Simulation summary

| Crystal | Symmetry | Method | ρλ along the worst axis [×10⁻¹⁶ Ω m²] |
|---|---|---|---|
| La2Pd4GaSb3 | P-4m2, No. 115 | r²SCAN | 27.6 |